{"compound": "SnPtS4", "space_group": "P2/m", "system": "+2% biaxial strain in the (001) plane", "method": "PBE+D3(BJ)", "average electron effective mass [m_e]": 0.56}
{"compound": "orthorhombic HfSiO4 (hafnium silicate)", "space_group": "No. 69", "system": "at the lattice parameters of TiSiO4", "method": "DFT-PBEsol", "average electron effective mass [m_e]": 0.73}
{"compound": "α-quartz BeF2", "space_group": "P3121", "system": "+2.25% shear strain between [11-20] and [0001]", "method": "DFT-PBEsol", "average electron effective mass [m_e]": 0.67}
{"compound": "thortveitite-type cadmium pyroarsenate", "space_group": "No. 12", "method": "DFT-PBEsol", "average electron effective mass [m_e]": 0.27}